Calculated properties

Calculations on P4/mmm TaRu(111) on P21/c HfO2(111) with r2SCAN+rVV10 with HSE06 band edges (remark: this method failed a lab check: a barrier's change between two metals on one substrate) yield a Schottky barrier Φ_n of 1.23 eV and a Schottky barrier Φ_p of 4.44 eV.
Calculations on a Mg(0001) contact to monolayer PtSe2 with r2SCAN+rVV10 with HSE06 band edges (remark: the sheet didn't stay whole; this method failed a lab check: a barrier's change between two contacts, against spectra) yield a Schottky barrier Φ_n of 1.32 eV and a Schottky barrier Φ_p of 0.418 eV.